Simulation summary

| crystal | symmetry | case | functional | remark | result |
|---|---|---|---|---|---|
| Os | P63/mmc | Ca on Os's site at the I2 stacking fault on (0001) | DFT-r2SCAN | not checked against measurements; the reference site may not be converged | segregation energy at the site closest to the fault plane (negative = bound) -1.217 eV |
| monoclinic HfO2 | No. 14 | W_Hf-H_i associate, Q = -1, S = 1, ~C1 | PBEsol on HSE06 geometries | - | total spin population on the H atoms 0.08 electrons; total spin population on the Hf atoms 0.13 electrons; total spin population on the O atoms 0.46 electrons; total spin population on the W atoms 1.32 electrons |
| RuF5 adsorbed on Ru(0001) precovered with 7.9 NH per nm² | - | 1.02 nm² cell | r²SCAN+rVV10//rev-vdW-DF2 | the same calculation in rev-vdW-DF2 missed its lab check on clean surfaces; the layer rearranges into a higher form than its reference, and a lower one may exist | adsorption energy E_ads (negative = bound) -4.81 eV; change in adsorption energy relative to the clean surface (positive = weaker binding) 0.10 eV |
| aqueous oxidation of the Si-Si bond of SiH2(NH2)-SiH3 (a cluster model of silicon-rich nitride) by peracetic acid | - | 3 additional explicit water molecules, 1 M etchant, stepwise oxidation | LC-ωPBE-D3(BJ)/SMD//B3LYP-D4 | this method missed its lab check; probably overstates the barrier, as another protonated group would leave first | free energy of activation ΔG_act (25 °C, max. rise from reactants or any prior minimum) 63.5 kJ/mol; log10 of the per-bond transition state theory rate in s⁻¹ at 25 °C in 1 M etchant 1.7 |